DFT results

Q: What does DFT (r2SCAN) give for a (001) slab of RuZn3 (space group I4/mmm, #139) (outermost layer a half layer of Zn, subsurface Zn)?
A: The Ru magnetic moment (topmost sites, within atomic spheres) is 0.70 μ_B.

Task: estimate the DFT (r2SCAN) result for a (100) slab of Cr3Pt (space group Pm-3n, #223) (outermost layer a half layer of Cr, subsurface Cr2Pt).
Answer: Cr magnetic moment (topmost sites, within atomic spheres) 3.53 μ_B

Q: What does DFT (r2SCAN) give for a (100) slab of LaCoSb2 (space group P4/nmm, #129) (outermost layer LaCoSb2, subsurface LaCoSb2)?
A: The Co magnetic moment (topmost sites, within atomic spheres) is 1.46 μ_B.

Task: estimate the DFT (r2SCAN) result for a (11-20) slab of Sr3CaIrO6 (space group R-3c, #167) (outermost layer 2 Sr, subsurface 2 O).
Answer: Ir magnetic moment (topmost sites, within atomic spheres) 0.46 μ_B

Task: estimate the r2SCAN+U result for a (100) slab of HfVF6 (space group C2/m, #12) (outermost layer a half layer of F, subsurface 2 F and HfV).
Answer: V magnetic moment (topmost sites, within atomic spheres) 2.24 μ_B

Task: estimate the r2SCAN+rVV10 result for the (1-11) surface of C18H20CuN4O6 (space group P-1) (ending in H over OH4).
Answer: Cu magnetic moment (topmost sites, within atomic spheres) 0.63 μ_B

Task: estimate the DFT (r2SCAN) result for a (11-20) slab of Sc2Al (space group P63/mmc, #194) (outermost layer Sc2Al, subsurface Sc2Al).
Answer: Sc magnetic moment (topmost sites, within atomic spheres) 0.32 μ_B

Task: estimate the DFT (r2SCAN) result for a (131) slab of V2FePt3 (space group Cmmm, #65) (outermost layer V2FePt3, subsurface V2FePt3).
Answer: V magnetic moment (topmost sites, within atomic spheres) 2.02 μ_B and Fe magnetic moment (topmost sites, within atomic spheres) 3.21 μ_B